Calculated properties

## Zr2Ga [P63/mmc]
PBEsol results
lowest optical phonon at the zone centre (negative if imaginary): 98.57 cm⁻¹
resistivity from phonons at 300 K (in the basal plane): 74.81 μΩ cm
resistivity from phonons at 300 K (along c): 34.41 μΩ cm
electron-phonon coupling constant λ: 0.768
electrons' mean free path at 300 K: 2.242 nm

## Ca4TeSe3 [R-3m]
PET-OMat-S+D3(BJ) (machine-learned potential) results
lowest optical phonon at the zone centre (negative if imaginary): 68.70 cm⁻¹

## MgHg2ZnTeS3 [Cm]
HSE06 results
volume: 25.7 Å³/atom

## NbGeAs [I4mm]
optB88-vdW results
volume: 17.2 Å³/atom

## ScMoV4 [F-43m], on the lattice of ScMoCr4
PBEsol results
density of states within about 0.2 eV of the Fermi level: 1.628 states/eV per atom

## GaAl2P2N [Imm2]
r2SCAN results
electron effective mass: 0.26 m_e

## SrRuTeO6 [P312]
BEEF-vdW results
remark: without LO-TO splitting
highest zone-center phonon: 628 cm-1

## zinc-blende cadmium(II) selenide [F-43m], (111) in-plane biaxial strain of -1.5%
bond-order (force field) results
energy relative to the unstrained cell: 3.947 meV/atom
mean in-plane stress, positive in tension: -1.575 GPa

## KB3S5 [P1], +2.4% strain along the [010] axis, no transverse cell relaxation
HSE06 results
calculated band gap: 3.65 eV

## NaScRuH6 [F-43m]
TM results
formation energy: -0.45 eV/atom

## Au2ZnSiSe2Te2 [C2]
TASK results
electron effective mass: 0.45 m_e

## Bi2ScAlO6 [R3], +0.75% biaxial strain in the (0001) plane
r2SCAN results
static dielectric constant: 39.8

## MgHgZnCdTe4 [Cm]
BEEF-vdW results
formation energy: -0.44 eV/atom

## Hg6SSe2Te3 [P3m1]
PET-OMAD-S (machine-learned potential) results
formation energy: -0.14 eV/atom

## AgCu8 [I4/mmm]
PBEsol results
lowest optical phonon at the zone centre (negative if imaginary): 62.66 cm⁻¹

## ZrTaFe2 [P4/mmm], at the lattice parameters of ZrTaRu2
r2SCAN results
lowest optical phonon at the zone centre (negative if imaginary): 85.38 cm⁻¹

## Ba3SrAg4Se6 [Cm]
HSE06 results
volume: 28.0 Å³/atom

## Ta2TiSi3C6 [P3m1]
r2SCAN results
lattice constant a: 3.209 Å
lattice constant c: 16.23 Å
density: 6.494 g/cm³
mean distance to the nearest neighbour: 1.956 Å
shortest distance from Si to its first shell of neighbours: 1.920 Å
longest distance from Si to its first shell of neighbours: 1.949 Å

## La2LuAlO6 [P21/c]
r2SCAN+D3(BJ)-ATM results
hole mass (harmonic mean over directions): 1.465 m_e

## Nb4Mo [I4/m], (001) in-plane biaxial strain of -1%
HSEsol results
volume: 16.8 Å³/atom

## Heusler FeCo2Sn [Fm-3m]
TM results
volume: 13.0 Å³/atom

## Na2MoOBr5 [I4mm]
LDA results
remark: not the ground state; doubtful: the gap is so narrow that the bands may be inverted
electron effective mass: 1.35 m_e

## Ga3AlN2Sb2 [R3m]
r2SCAN results
density of states within about 0.2 eV of the Fermi level: 0.269 states/eV per atom

## PdNiSb [F-43m], at the lattice parameters of AuNiSb
PBEsol+DMFT results
largest lasting moment of a d shell in the paramagnet: 0.112 μB
largest instantaneous moment of a d shell: 0.987 μB
mass enhancement of the quasiparticles: 1.347

## MoCu [P4/mmm]
LDA results
volume: 13.0 Å³/atom

## Bi3SbS3Te3 [Pm], -2.4% uniaxial strain along [010], other dimensions held
ωB97X results
calculated band gap: 4.76 eV

## SnGeAs2Se2 [Pnna]
r2SCAN+D3(BJ) results
mean distance from Sn to its 4 nearest neighbours: 2.591 Å

## caesium hexachlororuthenate(IV) [Fm-3m]
r2SCAN results
magnetic moment: 0.22 μB/atom

## CaAg2Te2 [P-3m1]
r2SCAN results
calculated band gap: 1.44 eV

## MgCd4Te5 [I-4m2]
optB86b-vdW results
calculated band gap: 0.88 eV

## Rb4HCl3 [Cmmm]
PBEsol results
lowest optical phonon at the zone centre (negative if imaginary): 40.91 cm⁻¹
mean electronic relative permittivity: 2.498
long-wavelength refractive index (mean over directions): 1.580

## TiNb2CN2 [Cm]
SevenNet-l3i5 (machine-learned potential) results
remark: without LO-TO splitting
highest zone-center phonon: 596 cm-1